Simulation summary

At the HSE06 level, Rh<sub>Si</sub> in silicon (charge 0, spin 1/2, about C3v symmetry, nucleus: Si with 4 Si at 2.35 to 2.36 Å, 5.88 Å from the atom with the most spin, mean of 3 alike) (remark: sensitive to the k-mesh; the isotropic part lacks core polarization) shows a weakest principal silicon-29 hyperfine coupling of -5.77 MHz, a ²⁹Si A-tensor principal component of second-largest magnitude of -5.89 MHz and a largest-magnitude principal value of the ²⁹Si hyperfine tensor of -9.76 MHz.

At the HSE06 level, Ni<sub>i</sub> in 4H-silicon carbide (4H polytype, charge +2, spin 1, about C3v symmetry, nucleus: Si with 4 C at 1.85 to 1.94 Å and 1 Ni at 2.56 Å, 2.56 Å from the atom with the most spin, mean of 3 alike) (remark: the isotropic part lacks core polarization) shows a weakest principal silicon-29 hyperfine coupling of -2.56 MHz, a ²⁹Si A-tensor principal component of second-largest magnitude of -2.94 MHz and a largest-magnitude principal value of the ²⁹Si hyperfine tensor of -5.64 MHz.